When Cd(CN)2 in No. 12 is calculated with r2SCAN, on the structure from r2SCAN, of the electrons alone, at long wavelengths, the refractive index n (r2SCAN) is 1.605 and the r2SCAN birefringence is 0.331.

When Na3AgS2 in Ibam is calculated with r2SCAN, on the structure from r2SCANh, of the electrons alone, at long wavelengths, the refractive index n (r2SCAN) is 1.951 and the r2SCAN birefringence is 0.024.

When MgCN2 in R-3m is calculated with r2SCAN, on the structure from r2SCAN, of the electrons alone, the refractive index n (r2SCAN) is 1.792 and the r2SCAN birefringence is 0.506.

When Sr2BC2N2(CN) in Cm is calculated with r2SCAN, on the structure from r2SCAN, of the electrons alone, at long wavelengths, the refractive index n (r2SCAN) is 2.215 and the r2SCAN birefringence is 0.792.

We ran r2SCAN, on the structure from r2SCAN, of the electrons alone on LiAl(CN2)2 in No. 15 and found that its refractive index n (r2SCAN) is 1.860 and its r2SCAN birefringence is 0.541.